DFT results

crystal  system  functional  remark  result
low-density amorphous structure of InGaZnO<sub>4</sub> at 4.75 grams per cubic centimetre  O atom (bonded to 2 In, 1 Ga and 1 Zn; 2.80 Å from the defect) at an O vacancy (charge +2; the missing O was bonded to 1 In and 3 Zn; nearest metals In at 2.0 Å, Zn at 2.0 Å, Zn at 2.3 Å, Zn at 3.1 Å and Zn at 3.2 Å)  r²SCAN  such values missed their lab check; a learned potential made the glass  NQCC C_Q for ¹⁷O 2.86 MHz; quadrupole asymmetry parameter η 0.59
amorphous Ga-Zn oxide (Ga:Zn = 1:2)  O atom (bonded to 1 Ga and 3 Zn at 1.93 to 2.02 Å), defect-free, quenched sample 1  r²SCAN with semicore states  such values missed their lab check; a learned potential made the glass  NQCC C_Q for ¹⁷O 1.45 MHz
Si-terminated RhSi(011) surface (MnP type, axes b < a < c) with adsorbed P atoms  simulation cell of 1.58 nm² in the surface plane  r²SCAN+rVV10//rev-vdW-DF2  not checked against measurements; at best metastable in rev-vdW-DF2; lies above a mixture of thinner and denser layers in rev-vdW-DF2  average formation energy per adsorbate at a coverage of 15.8 nm⁻², relative to gas-phase PH<sub>3</sub> and H<sub>2</sub> -0.39 eV
clean silicon (001) surface with a 2×1 reconstruction  reaction SiH2Cl2(g) → SiHCl2* + H* (dissociative adsorption; SiHCl2 goes to the Ge atom and H to the Si atom) at neighbouring atoms of two dimers in one row (bare Si and bare Ge), 2.36 nm² slab cell  RPBE//r²SCAN+rVV10  not checked against measurements  pre-reaction adsorption energy, negative when bound 0.19 eV